DFT results

| crystal | symmetry | case | functional | remark | result |
|---|---|---|---|---|---|
| rhombohedral Ga<sub>3</sub>ZnZr<sub>2</sub> | R-3m, #166 | neutral antisite zinc on the gallium sublattice (Zn<sub>Ga</sub>), 24-atom cell, from the pure elements | HSE06 | doubtful: it includes the strain energy of another functional's geometry | formation enthalpy 0.28 eV |
| monoclinic WTa<sub>5</sub>C<sub>6</sub> | C2/m, #12 | - | r2SCAN | - | lattice parameter along the a axis 10.43 Å; b-axis lattice constant 3.147 Å; unit-cell parameter c 8.871 Å; theoretical density 14.62 g/cm³; mean nearest-neighbour distance 2.206 Å; lattice parameter β (conventional cell) 115.1 deg |